First-principles data

According to r²SCAN, In₂Ga₃Al₂P₇ (No. 160) (-1.5% uniaxial deformation along [11̄00]) has a lattice constant c of 68.06 Å, a mass density of 3.888 g/cm^3, a mean nearest-neighbour distance of 2.378 Å, a minimum first-shell coordination distance d_min of Ga of 2.349 Å, a longest Ga–neighbour distance in the first coordination sphere of 2.399 Å and an average strain perpendicular to the loading direction of 0.366 %.